{"formula": "gaseous AlH2(NiPr2)", "case": "name: (diisopropylamido)dihydridoaluminium", "xc": "G0W0@ωB97X-D3(BJ)//ωB97X-D3(BJ)", "remark": "not checked against measurements", "ionization energy of occupied level 8, counted from the highest, degenerate levels grouped [eV]": 14.0, "ionization energy of occupied level 9, counted from the highest, degenerate levels grouped [eV]": 14.2, "ionization energy of occupied level 10, counted from the highest, degenerate levels grouped [eV]": 14.6, "ionization energy of occupied level 11, counted from the highest, degenerate levels grouped [eV]": 14.9, "ionization energy of occupied level 12, counted from the highest, degenerate levels grouped [eV]": 15.7, "ionization energy of occupied level 13, counted from the highest, degenerate levels grouped [eV]": 16.6}
{"formula": "ZnO", "case": "migration of the Sc_Zn–V_Zn pair, path: the lowest for long-range travel within one plane, charge -1", "xc": "DFT (PBEsol)", "remark": "a rival form or path lies close; not checked against measurements", "activation volume for migration (positive when the barrier increases with pressure) [Å^3]": 1.9, "dE_m/dε for in-plane biaxial strain, (001) plane (ε > 0 in tension) [meV/%]": 21, "minimum strain derivative of the migration barrier over orientations, uniaxial stress along [100] (tensile strain positive) [meV/%]": 0, "largest (most positive) strain coefficient of the migration energy among orientations, under uniaxial tension along [100] [meV/%]": 13}
{"formula": "ScAl3", "sg": "Pm-3m, No. 221", "case": "randomly distributed substitutional Ir on Al sites, 2.9 defects per 100 lattice sites, i.e. 4% of the Al sublattice, static lattice, directionally averaged", "xc": "PBEsol + Kubo-Greenwood", "residual electrical resistivity [μΩ cm]": 52.0, "residual electrical resistivity normalized by defect concentration [μΩ cm per % of sites]": 18}
{"formula": "NaCl", "sg": "Fm-3m, No. 225", "case": "shear plane (110), shear direction [1-10], remaining stresses zero", "xc": "r2SCAN meta-GGA", "elastic strain energy per atom at a shear strain of 1.4% [meV/atom]": 0.3, "elastic strain energy per atom at a shear strain of 3.5% [meV/atom]": 2.0, "elastic strain energy per atom at a shear strain of 7% [meV/atom]": 8.0, "elastic strain energy per atom at a shear strain of 10.5% [meV/atom]": 17.2, "elastic strain energy per atom at a shear strain of 14% [meV/atom]": 29.0}
{"formula": "HfO2 (polar orthorhombic Pca2₁) doped with Tb on 6.25% of the cation sublattice and charge-balanced by vacancies on 1.56% of O sites", "case": "fully relaxed Hf30Tb2O63 supercell, one special quasi-random structure", "xc": "r2SCAN meta-GGA", "remark": "not checked against measurements", "ε_∞ (mean)": 4.66}
{"formula": "adsorbate-free Ru(0001)", "case": "C atom (bonded to N and 3 C; one of 2 alike) of intact adsorbed SiH2(NHtBu)2, θ = 0.63 nm⁻²", "xc": "r²SCAN ΔSCF on r²SCAN+rVV10 geometries", "remark": "not checked against measurements; at best metastable, as a reacted form is lower", "core-level C 1s binding-energy shift (relative to C bonded to N and 3 C in gaseous SiH2(NHtBu)2, after adding the adsorbate-free surface's work function) [eV]": -0.52, "initial-state part of the C 1s shift (relative to C bonded to N and 3 C in gaseous SiH2(NHtBu)2, after adding the adsorbate-free surface's work function) [eV]": 1.12, "final-state (screening) part of the C 1s shift (relative to C bonded to N and 3 C in gaseous SiH2(NHtBu)2, after adding the adsorbate-free surface's work function) [eV]": -1.64}
{"formula": "rutile GeO2", "case": "zinc substitutional on germanium, charge 0, spin 1, about Cs symmetry, nucleus: O with 2 Ge at 1.81 to 1.83 Å and 1 Zn at 1.95 Å, 4.04 Å from the atom with the most spin", "xc": "DD-PBE0 on HSE06 geometries", "¹⁷O A_iso [MHz]": -4.62, "anisotropic ¹⁷O hyperfine coupling constant b (A∥ = a + 2b) [MHz]": -5.80, "¹⁷O NQCC [MHz]": 7.47, "net spin within the atom's Voronoi cell [electrons]": 0.064}
{"formula": "V_As near the Al2O3/As-terminated In0.5Ga0.5As(001) interface", "case": "6.8 Å deep in In0.5Ga0.5As, measured from interface 1 (upper As-terminated (001) face of In0.5Ga0.5As against Al2O3), 2 Ga + 2 In neighbours", "xc": "r2SCAN meta-GGA", "remark": "one site in one model; one charge is only metastable; includes a wider rearrangement of the stack; the same calculation in HSE06 missed its lab check", "Fermi level position above the In0.5Ga0.5As VBM where the stable charge state changes between -1 and -2 [eV]": 0.79}
{"formula": "the reaction Ni(CH2CHCH2)2* + H* → Ni(CH2CHCH2)* + CH3CHCH2* on Ni-terminated δ-Ni2Si(100) (axes b < a < c)", "xc": "r²SCAN+rVV10//rev-vdW-DF2", "remark": "the same calculation in rev-vdW-DF2 missed its lab check; the barrier may be far too high, as the path may not begin at the reactant's lowest pose", "E_act vs. separately adsorbed reactants [eV]": 0.91}
{"formula": "reaction Pt(CH2CHCH2)* + O* → Pt(CH2CHCH)* + OH* on the Pt(111) surface", "xc": "harmonic transition-state theory on optB88-vdW//rev-vdW-DF2", "remark": "the same calculation in rev-vdW-DF2 missed its lab check on barriers", "200 °C forward rate constant per site at unit coverages, log10(k/s⁻¹)": -1.0, "300 °C forward rate constant per site at unit coverages, log10(k/s⁻¹)": 1.5, "400 °C forward rate constant per site at unit coverages, log10(k/s⁻¹)": 3.2, "base-10 logarithm of the per-site reverse rate constant in s⁻¹ at 300 °C and unit coverages": 4.1}
{"formula": "antipolar Pbca-HfO2 with 3.12% of the host cations replaced by calcium and 3.12% by molybdenum", "case": "fully relaxed Hf30CaMoO64 supercell, one special quasi-random structure", "xc": "r²SCAN+rVV10", "average volume per cation [Å^3]": 32.94}
{"formula": "gas-phase ligand transfer Co(acac)2 + BCl3 -> Co(acac)Cl + BCl2OC(CH3)(CHC(CH3)(O))", "case": "acac: acetylacetonate", "xc": "transition-state theory with Eckart tunneling on PW6B95-D3(BJ)//ωB97X-D3(BJ)", "remark": "not checked against measurements; overstated, as the saddle lies below the reactants", "common logarithm of the high-pressure limiting rate coefficient in cm³ molecule⁻¹ s⁻¹ at 100 °C": -11.5, "common logarithm of the high-pressure limiting rate coefficient in cm³ molecule⁻¹ s⁻¹ at 200 °C": -12.2, "common logarithm of the high-pressure limiting rate coefficient in cm³ molecule⁻¹ s⁻¹ at 300 °C": -12.7, "common logarithm of the high-pressure limiting rate coefficient in cm³ molecule⁻¹ s⁻¹ at 400 °C": -13.0}